First-principles data

Hg3ZnSe2Te2 in Cm, (010) surface, 6.6 Å film
functional: r2SCAN+rVV10
E_vac − E_VBM: 5.32 eV

rhombohedral Bi2 Se1 Te2 in R-3m, rhombohedral, 2D sheet, 3 layers thick
functional: PBE+D3(BJ)
E_vac − E_VBM: 4.99 eV

hexagonal Cs1 Li1 S1(11-20) in P6_3/mmc, hexagonal, thickness t = 4.3 Å
functional: HSE06@PBE
E_vac − E_VBM: 4.17 eV

wolframite-type InVO4(010), thickness t = 5.7 Å
functional: PBE
E_vac − E_VBM: 7.90 eV

monoclinic In1 N6 Sc5(100) in C2/m, monoclinic, thickness t = 9.6 Å
functional: r2SCAN
E_vac − E_VBM: 3.57 eV

SnSiGe2 in R3m, (11-20) surface, 8.4 Å film, hydrogen-capped
functional: LDA
E_vac − E_VBM: 4.70 eV

ScAlN2 in P4/mmm, (110) surface, 4.3 Å film
functional: rev-vdW-DF2
E_vac − E_VBM: 3.79 eV

monoclinic Mo1 S6 W2 in Cm, monoclinic, 2D sheet, 2 layers thick
functional: AM05
remark: doubtful
E_vac − E_VBM: 5.43 eV

Mo4 S1 Se3 Te4, 2D sheet
functional: PBEsol
remark: doubtful
E_vac − E_VBM: 5.69 eV

zinc-blende GaN(110) in F-43m, cubic, thickness t = 11.1 Å
functional: LDA
E_vac − E_VBM: 5.94 eV
observed: GaN (P63mc): ionisation energy = 7.5 eV (p-type; sum of electron affinity and band gap)

orthorhombic Br2 Pb1 in Cmce, orthorhombic, 2D sheet, 1-layer
functional: r2SCAN+rVV10
E_vac − E_VBM: 7.33 eV

α-cristobalite-like CO2(100) in P4_12_12, tetragonal, thickness t = 6.1 Å
functional: LDA
E_vac − E_VBM: 9.20 eV

rhombohedral As3 Ga2 In3 P2(11-20) in R3m, rhombohedral, thickness t = 6.2 Å
functional: PBEsol
E_vac − E_VBM: 5.09 eV

S3 Se3 Sn2 Ti1, 2D sheet
functional: HSE06
remark: doubtful: the step to a band edge, which was taken from another method's bands, may not hold here
E_vac − E_VBM: 6.23 eV

KMgBi, (100) film, about 7 Å thick (on the ordered crystal's own axes)
functional: HSE06
E_vac − E_VBM: 3.90 eV

hexagonal Ga1 In1 S2 in P6_3mc, hexagonal, 2D sheet, 3 layers thick
functional: HSE06@PBE
remark: doubtful
E_vac − E_VBM: 6.76 eV

zinc-blende SnGe(110), 4.3 Å film with H-terminated surfaces
functional: HSE06
E_vac − E_VBM: 5.28 eV

I1 In1, (001)-oriented slab, with a thickness of about 12 Å
functional: r2SCAN
E_vac − E_VBM: 5.26 eV

tetragonal Ga1 O4 P1(100) in I-4, tetragonal, thickness t = 7.4 Å
functional: PBEsol
E_vac − E_VBM: 8.58 eV

cubic Si(001) in Ia-3, cubic, 6.7 Å film with H-terminated surfaces
functional: PBE
E_vac − E_VBM: 4.39 eV

Bi3SbSe2Te4 in Cm, (010) surface, 8.6 Å film
functional: PBEsol
E_vac − E_VBM: 4.72 eV

ZrSiO4, (001) film, about 8 Å thick, with Se for the outermost O
functional: PBEsol
E_vac − E_VBM: 4.77 eV

orthorhombic B1 N1 in Fmm2, orthorhombic, 2D sheet, 3 layers thick
functional: rev-vdW-DF2
E_vac − E_VBM: 5.88 eV

1T-Sc2CCl2 in P-3m1, trigonal, 2D sheet, 2 layers thick
functional: LDA
E_vac − E_VBM: 6.02 eV

2H-CuAlO2(11-20) in P6_3/mmc, hexagonal, thickness t = 7.1 Å
functional: PBEsol
E_vac − E_VBM: 4.65 eV

Mo1 S4 Se2 W2, Fe atom occupying a W lattice site (next to 6 S) in a sheet, with 25% iron
functional: LAK
E_vac − E_VBM: 5.23 eV

thortveitite-type Cd2V2O7(110), thickness t = 5.5 Å
functional: PBE0
E_vac − E_VBM: 8.73 eV

rhombohedral Ge1 Sb2 Se2 Te2 in R3m, rhombohedral, 2D sheet, 1-layer
functional: optB88-vdW
remark: doubtful
E_vac − E_VBM: 5.04 eV

tetragonal Ge1 O4 Sn1(001) in I4_1/a, tetragonal, thickness t = 10.9 Å
functional: PBE
E_vac − E_VBM: 7.80 eV

Mo1 S4 Te4 W3, 2D sheet
functional: PBE
remark: doubtful
E_vac − E_VBM: 5.75 eV

NaI in Fm-3m, (110) surface, 11.3 Å film
functional: HSE06
E_vac − E_VBM: 6.25 eV
observed: NaI (Fm-3m): ionisation energy = 7.26 eV (photoelectric threshold)

monoclinic Al3 As3 Ga1 P1(010) in Cm, monoclinic, thickness t = 6.0 Å
functional: WC
E_vac − E_VBM: 5.37 eV